DFT results

Crystal	Case	Method	Remark	Result
CH2CHCHCH2* → CH2CHCHCH* + H* on the Si-terminated C54-TiSi2(111) surface	-	harmonic transition-state theory on RPBE//rev-vdW-DF2	the surface itself rearranges	log10 of the reverse rate constant in s⁻¹ at 300 °C, per site at unit coverages 8.1
the reaction BHOC(CH3)(CHC(CH3)(O))* → BOC(CH3)(CHC(CH3)(O))* + H* on Rh(211)	-	harmonic transition-state theory on rev-vdW-DF2	this method missed its lab check on barriers	log10 of the reverse rate constant in s⁻¹ at 300 °C, per site at unit coverages 6.2
reaction NH2* + NH* → NH3* + N* on N/Ti-terminated TiN(100)	-	harmonic transition-state theory on r2SCAN+rVV10//rev-vdW-DF2	the same calculation in rev-vdW-DF2 missed its lab check on barriers; a lower minimum than the products' lies just after the saddle	log10 of the reverse rate constant in s⁻¹ at 300 °C, per site at unit coverages 12.0
Al(CH3)I2* dissociation to Al(CH3)I* + I* at the (110) surface of molybdenum	-	harmonic transition-state theory on optB88-vdW//rev-vdW-DF2	the same calculation in rev-vdW-DF2 missed its lab check on barriers; an adsorbate has partly split; a pose with a barely broken bond is lower; the path may not begin at the reactant's pose	log10 of the reverse rate constant in s⁻¹ at 300 °C, per site at unit coverages -16.2
elementary step RuO4* → RuO3* + O* on CO-covered Ru(0001) with 7.9 preadsorbed CO per nm²	in-plane cell area 1.02 nm²	harmonic transition-state theory on rev-vdW-DF2	this method missed its lab check on clean surfaces' barriers	log10 of the reverse rate constant in s⁻¹ at 300 °C, per site at unit coverages 3.9; common logarithm of the reaction probability per surface collision from the gas phase at 300 °C, layer blocking not included 0.0
SiH2I2* → SiHI2* + H* on the Si-terminated NbSi2(10-12) surface	-	harmonic transition-state theory on rev-vdW-DF2	this method missed its lab check on barriers; it probably has a faster way to split; no saddle, as the path falls straight to the products; further bonds break past the saddle	log10 of the reverse rate constant in s⁻¹ at 300 °C, per site at unit coverages 10.2; log₁₀ of the surface reaction probability per collision from the gas phase at 300 °C 0.0
reaction Zn(iPr-amd)(C2H5)* → Zn(C2H5)* + iPr-amd* on Co(0001)	iPr-amd: N,N'-diisopropylacetamidinate	harmonic transition-state theory on RPBE//rev-vdW-DF2	-	log10 of the reverse rate constant in s⁻¹ at 300 °C, per site at unit coverages 2.2; log₁₀ of the surface reaction probability per collision from the gas phase at 300 °C -16.3
dissociation of adsorbed BO into adsorbed B and O on Si-terminated tetragonal WSi2(112)	-	harmonic transition-state theory on optB88-vdW//rev-vdW-DF2	the same calculation in rev-vdW-DF2 missed its lab check on barriers; an adsorbed atom has sunk below the surface; the surface itself rearranges; a lower path, on which other bonds change too, may exist; the barrier may be too low, as DFT didn't follow the whole path	log10 of the reverse rate constant in s⁻¹ at 300 °C, per site at unit coverages 1.7
reaction ring-C6* → chain-C6* on Si-terminated tetragonal MoSi2(112)	chain-C6: a chain of bare carbon atoms, ring-C6: a ring of bare carbon atoms	harmonic transition-state theory on rev-vdW-DF2	this method missed its lab check on barriers; the surface itself rearranges	log10 k_r (s⁻¹) for the reverse reaction at 300 °C -13.3
the reaction Al(Me-amd)Cl2* → Al(Me-amd)Cl* + Cl* on Al/Sc-terminated Al3Sc(111)	Me-amd: N,N'-dimethylacetamidinate	harmonic transition-state theory on RPBE//rev-vdW-DF2	an earlier saddle may be higher	log10 of the reverse rate constant in s⁻¹ at 300 °C, per site at unit coverages 7.4; log₁₀ of the surface reaction probability per collision from the gas phase at 300 °C -7.0
elementary step Ti(CH3)* → Ti(CH2)* + H* on the Al-terminated (110) surface of γ-TiAl	-	harmonic transition-state theory on RPBE//rev-vdW-DF2	the barrier may be too low, as DFT didn't follow the whole path	log10 of the reverse rate constant in s⁻¹ at 300 °C, per site at unit coverages 5.8
bond-breaking step that turns adsorbed AlClI into adsorbed AlCl plus iodine adatom on Al/Rh-terminated RhAl(110)	-	harmonic transition-state theory on RPBE//rev-vdW-DF2	DFT didn't follow the whole path	log10 of the reverse rate constant in s⁻¹ at 300 °C, per site at unit coverages 6.9
Cl loss from SiCl3OCH(CH2N(CH3)2)(CH3)* to give SiCl2OCH(CH2N(CH3)2)(CH3)* + Cl* on the Ni/Si-terminated (111) facet of NiSi	-	harmonic transition-state theory on RPBE//rev-vdW-DF2	it probably has a faster way to split	log10 of the reverse rate constant in s⁻¹ at 300 °C, per site at unit coverages -5.6; log₁₀ of the surface reaction probability per collision from the gas phase at 300 °C -19.2
the reaction HCO* → CH* + O* on Si-terminated TaSi2(10-12)	-	harmonic transition-state theory on RPBE//rev-vdW-DF2	the surface itself rearranges	log10 of the reverse rate constant in s⁻¹ at 300 °C, per site at unit coverages -5.2
the reaction Al(C2H5)(acac)* → Al(C2H5)* + acac* on Al/Co-terminated CoAl(110)	acac: acetylacetonate	harmonic transition-state theory on RPBE//rev-vdW-DF2	the saddle has no imaginary mode on a rigid slab; DFT didn't follow the whole path	log10 of the reverse rate constant in s⁻¹ at 300 °C, per site at unit coverages 8.5
cyclo[CH(SiH3)CHCHCHCH](ads) → cyclo[CH(SiH2)CHCHCHCH](ads) + H(ads) over Si-terminated CoSi2 (111)	-	harmonic transition-state theory on RPBE//rev-vdW-DF2	DFT didn't follow the whole path	log10 of the reverse rate constant in s⁻¹ at 300 °C, per site at unit coverages 1.1; log₁₀ of the surface reaction probability per collision from the gas phase at 300 °C -15.5